Simulation summary

DFT-HSE06 gives SnCdS2 [R-3m] a calculated bandgap energy of 0.8 eV. DFT-PBEsol gives Sn2Zn4AuCuCa2 [Amm2] an atomic volume of 20 Å^3/atom. PET-MAD-S 1.6 (machine-learned potential) predicts that rock salt indium(II) selenide [Fm-3m] (remark: doubtful: it includes the strain energy of another functional's geometry) has an energy difference ΔE with respect to the R3m phase of 126.3 meV per atom. SCAN0 predicts that ZnMg4S3Se2 [R3m] (-1% (0001) biaxial strain) has a calculated bandgap energy of 4.3 eV. DFT-r2SCAN predicts that bromellite (beryllium monoxide) (+0.75% (11-20) biaxial strain) has an out-of-plane strain normal to (11-20) of -0.326 %. DFT-HSE06 predicts that A15 V3Sn [Pm-3n] (-1% uniaxial strain along [110]) has a lowest q = 0 optical phonon frequency ν_opt (minus sign if imaginary) of 87.67 cm⁻¹. DFT-PBEsol predicts that CdMgSTe [P3m1] (remark: doubtful) has a low-frequency dielectric constant of 9. DFT-HSE06 predicts that ZrTiV10 [C2/m] has a D(E) averaged from about 0.4 eV below to about 0.4 eV above E_F of 1.190 states/eV per atom. DFT-HSE06 gives PbIn2Au2Sb [R3m] a formation energy of -0.1 eV per atom. PET-OMAD-S (machine-learned potential) gives La2Ge2Se [R-3m] (P = 6 GPa) an atomic volume of 23 Å^3/atom. DFT-PBEsol predicts that In2Cu2Co2TiZr [P-4m2] ((110) in-plane biaxial strain of +1.6%, no out-of-plane cell relaxation) has a D(E) averaged from about 0.2 eV below to about 0.2 eV above E_F of 0.933 states/eV per atom, a strain energy of 7.529 meV per atom and an avg. in-plane stress (+ = tension) of 4.887 GPa. RS-DDH gives Sr2SSe [P4/mmm] (-2.25% (110) biaxial strain) a calculated E_g (direct) of 3.501 eV. r²SCAN+D3(BJ) predicts that Hf3Te2 [I4/mmm] has a D(E) averaged from about 0.2 eV below to about 0.2 eV above E_F of 0.429 states/eV per atom. DFT-PBEsol predicts that Al3Ga2Sb5 [I-4m2] has a lowest q = 0 optical phonon frequency ν_opt (minus sign if imaginary) of 46.52 cm⁻¹. PET-OMat-S (machine-learned potential) gives TaCo2Si2 [I4/mmm] an atomic volume of 13 Å^3/atom. DFT-PBEsol predicts that Nb2BiKO6 [P4mm] has a formation energy of -2.2 eV per atom. DFT-r2SCAN gives Ga4Pt2ScSr [Amm2] a bulk resistivity at room temperature of 44 μΩ cm. AM05 predicts that Ir2RuW [Ama2] (remark: doubtful: it includes the strain energy of another functional's geometry) has a formation energy of -0.3 eV per atom. DFT-r2SCAN predicts that La2Y2PSbBi2 [P2/m] has a D(E) averaged from about 0.4 eV below to about 0.4 eV above E_F of 0.148 states/eV per atom, a max. Γ phonon freq. (computed cell) of 219.9 cm⁻¹ and a La4PSbBi2–Y4PSbBi2 mixing energy (P2/m endmembers as reference) of 23.33 meV per atom. DFT-r2SCAN predicts that Bi2Cd2NaK [P4mm] has a formation energy of -0.4 eV per atom. DFT-HSE06 predicts that Hf2TaC3 [P-3m1] has a C33 of 564.7 GPa, a C44 of 235.9 GPa, a Poisson's ratio (Voigt–Reuss–Hill average) of 0.184, a polycrystalline longitudinal sound velocity of 6.615 km/s, a transverse sound velocity v_t of the polycrystalline aggregate of 4.115 km/s and a Debye temperature from elastic constants of 590.9 K. DFT-r2SCAN gives SiGe2 [C2221] a theoretical density of 4.805 g/cm3, a mean NN distance of 2.429 angstrom, a length of lattice vector a of 8.272 angstrom, a unit cell dimension b of 8.296 angstrom, a lattice parameter c of 6.983 angstrom and an average distance from Ge to its 4 nearest neighbors of 2.459 angstrom. DFT-HSE06 gives tellurium disulfide [C2] (P = 1 GPa) a calculated E_g (direct) of 2.059 eV. B1WC gives GaAl4As3Bi2 [R3m] a calculated bandgap energy of 0.4 eV.